Calculated properties

* CsGa7 (R-3m, no. 166): r2SCAN+rVV10 density 5.71 g/cm³, energy above competing phases -42 meV/atom, cohesive energy 2.92 eV/atom, states at Fermi level 0.22 per eV per atom
* CsTlF4 (P4/mmm, no. 123): r²SCAN density 5.29 g/cm³, energy above competing phases 48 meV/atom, cohesive energy 3.41 eV/atom [expt.: CsTlF4 (Pca21): density = 5.86 g/cm³ (X-ray)]